orthorhombic ordered Ta0.25Nb0.75O2 in Cmmm, +2% biaxial strain in the (001) plane; PBE; D(E) averaged from about 0.4 eV below to about 0.4 eV above EF: 0.437 states/eV per atom; average in-plane stress (tensile positive): 6.441 GPa
trigonal ordered ZrS0.25Se1.5Te0.25 in P3m1, +1% biaxial strain in the (0001) plane; r²SCAN; D(E) averaged from about 0.4 eV below to about 0.4 eV above EF: 0.109 states/eV per atom
orthorhombic ordered PtGe0.25Si0.75 in Cmc21, +1% biaxial strain in the (001) plane; PBE; D(E) averaged from about 0.4 eV below to about 0.4 eV above EF: 0.272 states/eV per atom; energy relative to the unstrained structure: 2.451 meV per atom; average in-plane stress (tensile positive): 2.412 GPa
monoclinic W2HfN3 in P2/m, at 5 GPa; r²SCAN; D(E) averaged from about 0.4 eV below to about 0.4 eV above EF: 0.509 states/eV per atom
orthorhombic NbTa2TiO8 in Immm, +1% uniaxial strain along [100]; r²SCAN; D(E) averaged from about 0.4 eV below to about 0.4 eV above EF: 0.535 states/eV per atom; energy relative to the unstrained structure: 0.804 meV per atom; longitudinal stress in uniaxial tension (+) or compression (−): 1.861 GPa
tetragonal Sn7In5 in I4mm; LAK; D(E) averaged from about 0.4 eV below to about 0.4 eV above EF: 0.483 states/eV per atom
trigonal V2Hf3Se6Te4 in P3m1; vdW-DF; D(E) averaged from about 0.4 eV below to about 0.4 eV above EF: 0.417 states/eV per atom; degree of spin polarisation around EF: 51.40 %; maximum local spin moment: 1.506 Bohr magnetons
hexagonal MnBe2 in P63/mmc, -0.8% biaxial strain in the (0001) plane; TPSS; D(E) averaged from about 0.4 eV below to about 0.4 eV above EF: 0.638 states/eV per atom